Simulation summary

crystal & system & functional & remark & energy relative to AcBbA BcCaB stacking [meV per unit cell] & interlayer spacing between the facing atomic planes [Å] \\
\hline
bilayer of α-In2Se3 (fourfold side down) on α-In2Se3 (fourfold side up) midway between AcBbA BcCaB and AcBbA CaAbC stacking & at +4% biaxial strain, sites lettered from the bottom, anions in capitals & rev-vdW-DF2 & not checked against measurements; sensitive to the choice of valence shells & 27.43 & 3.112 \\